First-principles data

ferroelectric Pca2_1 Hf₀.₅Zr₀.₅O₂(001) film sandwiched between Ti-terminated TiN(111) electrodes under short-circuit conditions, 8 cation planes thick, ordered alloy, rock-salt TiN strained to fit the film, abrupt single-domain model, polarization counted from cubic fluorite, polarized from bottom to top, with one added O atom between cation planes 7 and 8 from the bottom, one per 79 Å², neutral cell by r²SCAN+rVV10 (remark: not checked against measurements; the added atom left the layer that it was put in; the film became distorted at an interface) => uncorrected formation energy of the extra O referenced to O₂ at 0 K -4.93 eV, electrons transferred from defect to bottom-electrode atoms (Bader) -0.03, defect-induced change in total Bader electron population of the top electrode's host atoms 0.02, Bader charge of the added O -1.29 e